Simulation summary

With PBEsol ΔSCF on r2SCAN+rVV10 geometries, we obtain for a Mg atom (in C5H5Mg; bonded to 5 C, and to 3 O of the surface) of the adsorbed product of the step O-H* + MgCp2 → O-Mg(C5H5)* + CpH on hydroxylated m-HfO2(-111) surface with terminal OH, bridging OH and H2O coverages of 2.3, 2.3 and 2.3 nm⁻² (adsorption density 0.76 nm⁻²) (remark: not checked against measurements; the product may have lower forms) a Mg 2p3/2 XPS shift relative to Mg bonded to 10 C in magnesocene vapor of -1.74 eV.
Calculations on a surface Mg atom (bonded to 5 O, and to N of the adsorbate; 0.1 Å above the adsorbate-free surface's top heavy atom) beside intact adsorbed SiH3(NMe2) on clean MgO(100) surface (adsorption density 0.71 nm⁻²) with HSE06 ΔSCF on r2SCAN+rVV10 geometries (remark: its lab check passed, but had no case like this) yield a ΔBE(Mg 2p3/2) vs. the substrate peak of 0.66 eV.